First-principles data

Within r2SCAN, the (010) surface of Ru5Pt2 (Immm) (7.6 Å film) is found to have a mean distance to the nearest neighbour of 2.584 Å, a distance between the film's outermost nuclei of 5.721 Å and a shortest distance between two atoms of 2.523 Å. Co substituting for Pt (site 3 of 5) in RuPt12Pd3 (P4/mmm) (1 in 24) was studied in AM05 (remark: doubtful: it includes the strain energy of another functional's geometry), where its substitution energy equals 0.09 eV. Within HSE06, rhombohedral In5AlAsP5 (R3, No. 146) is found to have an energy of mixing from In5AlAs6 and In5AlP6 in the R3 structure of 2.920 meV/atom. rhombohedral Mg2Pd4AuBi (R-3m, No. 166) was studied in r2SCAN+SOC, where its density of states within about 0.4 eV of the Fermi level equals 0.373 states/eV per atom. I substituting for Te in TlSe-type InGaTe2 (I4/mcm) (1 in 16) was studied in vdW-DF2, where its computed gap between filled and empty levels equals 0.000 eV. Within HSE12s, Ta3NbAu8 (Immm) is found to have a volume of 17.1 Å³/atom. Within r2SCAN, the (110) surface of IrRh (Pmmn) (11.0 Å film) is found to have a mean distance to the nearest neighbour of 2.657 Å, a distance between the film's outermost nuclei of 8.779 Å and a shortest distance between two atoms of 2.634 Å. Within r2SCAN+SOC, a (10-10) slab of hexagonal VRu3 (P6_3/mmc, No. 194) (9.3-Å-thick slab) is found to have a surface energy of 2.52 J/m2. A (0001) slab of hexagonal TaRh3 (P6_3/mmc, No. 194) (11.0-Å-thick slab) was studied in PET-MAD-S 1.6 (machine-learned potential), where its surface energy equals 2.62 J/m2. A neutral vacancy on the manganese sublattice in tetragonal Sc2MnAgC (P4/mmm, No. 123) (30 atoms per supercell, pure elements as reference) was studied in PBEsol (remark: not the ground state; doubtful: the cells may be in different spin or electronic states, so their differences needn't come from the stated change), where its formation energy equals 2.40 eV. Within LDA, a sulfur-for-iodine substitution in hexagonal TlBr2I (P6_3/mmc, No. 194) (1/8 substitution) is found to have a net spin moment of the cell of 1 μB and a largest spin moment on one atom of 0.484 μB. Within r2SCAN, titanium at a substitutional site in bcc gold (1/32 substitution) is found to have a density of states within about 0.4 eV of the Fermi level of 0.296 states/eV per atom.